Computed values

Calculations on gaseous AlCl(NHMe) (name: chloro(methylamido)aluminium) with r2SCAN-D4//ωB97X-D3(BJ) (remark: not checked against measurements) yield a first vertical ionization energy of 8.26 eV, an adiabatic ionization potential of 7.33 eV, a vertical electron affinity (VEA) of 1.05 eV, an adiabatic EA of 1.52 eV and an anion VDE of 1.97 eV.
Calculations on a substitutional arsenic impurity on a host site 2.3 Å below the stepped (321) face of molybdenum with r2SCAN+rVV10 on rescaled rev-vdW-DF2 geometries (remark: the same calculation in rev-vdW-DF2 missed its lab check on pure metals) yield a substitutional impurity formation energy (μ_As set by gaseous AsH3 minus 3/2 H2, μ_Mo by bulk solid Mo) of -0.03 eV and a solute segregation energy (zero at the corresponding site 4.0 Å deep, negative where this site is more stable) of 0.13 eV.
Calculations on a surface O atom (bonded to H and Si, and to Hf of the adsorbate; donating an H bond to O; level with the adsorbate-free surface's top heavy atom) beside intact adsorbed HfI4 on Si(100)-(2×1) slab with one OH at the same end of every dimer in a row and one H at the opposite end (θ = 0.85 nm⁻²) with r2SCAN on r2SCAN+rVV10 geometries yield a Bader atomic charge q(O) in the electronic ground state of -1.50 e and a Bader charge on O in the core-hole state, including the charge of the hole of -0.99 e.
With r2SCAN+rVV10, we obtain for one CH4 molecule in hydrogenated amorphous silicon carbide (SiC:H) with 42% H (modelled as Si40C44H60) (at one cell's lowest site, centred 2.2 Å from the nearest atom of the undisturbed glass, closest contact H to H 1.89 Å, at rest) (remark: the glass is a bond-switching model) a sum of the net Bader charges of the molecule's atoms of 0.00 e, a greatest distance between bonded atoms of the molecule of 1.092 angstrom, a maximum atomic displacement of the glass of 0.27 angstrom and a deformation energy of the glass of 0.07 eV.
With HSE06-D3(BJ)//r2SCAN+rVV10, we obtain for tricarbonyl(trimethylenemethane)ruthenium adsorbed on a full inhibitor layer of 1,3-dimethylimidazol-2-ylidene (bound by IMe + H* → C5H9N2*; 0.7 per nm²) on amorphous SiO2 surface bearing 4.1 OH groups per nm² (cell footprint 1.45 nm²) (remark: not checked against measurements; one patch of a glass that a learned potential made; the slab has a lower form) a molecular adsorption energy, E(surface + molecule) − E(surface) − E(molecule) of -0.73 eV.
With r2SCAN+rVV10, we obtain for a short-circuited LaNiO3(001)/wurtzite AlN(0001)/LaNiO3(001) capacitor with LaO-terminated electrodes (t = 8 cation planes, LaNiO3 (Pm-3m perovskite) strained to film, abrupt, single-domain) (remark: not checked against measurements) a minor principal strain imposed on the electrode to fit the film (positive in tension) of -3.7 % and a first principal strain ε_1 of the electrode lattice-matched to the film (tension positive) of 0.1 %.
Calculations on the dipolar dissociation (DD) channel e⁻ + InClBr → Cl⁻ + [InBr]⁺ + e⁻ (gas phase) with PBE0-D3(BJ)//ωB97X-D3(BJ) (remark: not checked against measurements) yield an E_th (thermochemical, 0 K) of 7.61 eV.
With PBEsol + Landauer transport, we obtain for the Σ19 (116)[1-10] symmetric tilt grain boundary in fcc Ir (remark: the same calculation in r2SCAN missed its lab check; may include another fault beside the boundary; may depend on the cell's size) an area-specific resistance of 0.637 fΩ m², a 1 − T̄ (T̄ = mean electron transmission probability) of 56.8 % and a Landauer conductance per unit cross-sectional area of 0.8910 ×10¹⁵ S/m².